Ni4InSb in C2/m, constrained to the Ni4AgSb lattice by PBEsol → density of electronic states g(E) within roughly 0.2 eV on either side of the Fermi level 0.652 states/eV per atom